PBEsol gives In6CN2 (P-1) a mean atomic volume of 17.0 Å3/atom.

HSE06 predicts that a BaH2TeO2F4(100) slab (Pmn2_1, No. 31) (16.4 Å film) has a height difference between the highest and lowest nuclei in the film of 16.13 Å and a closest atom–atom distance of 0.961 Å.

HSE06 predicts that a neutral O vacancy (site 2 of 5) in Fe2B2O5 (P-1) (36-atom cell) has a total spin moment m_s of the cell of 32 μB and a largest single-site spin moment (m_max) of 3.626 μB.

PBEsol predicts that neutral antisite Pt on the In sublattice (PtIn) in ZrPtIn (F-43m, No. 216) (24-atom cell, from the pure elements) has a defect formation energy of 0.60 eV.

PBEsol+D3(BJ) gives Ga replacing Si (GaSi) in Ag2ZnSiTe4 (I-42m, No. 121) (1 in 5) (remark: doubtful: it includes the strain energy of another functional's geometry) an energy of substitution of -0.71 eV.

r²SCAN predicts that the (100) surface of WMo3C4 (Pmn21) (5.8 Å film) has an E_surf of 3.66 J/m2.

vdW-DF-cx gives a sheet of Ti2Sn3S6Se4 (C2/m) (2 layers) a cleaving energy of 0.32 J/m2.

PBEsol predicts that Fe3CoPtNi (Amm2, No. 38) has a cell length a of 3.577 Å, a cell parameter along the b axis of 3.627 Å, a c of 10.79 Å, a crystallographic density D_x of 11.40 g/cm^3, a ⟨d_NN⟩ of 2.488 Å and an average nearest-neighbor distance around Pt (CN = 12) of 2.571 Å.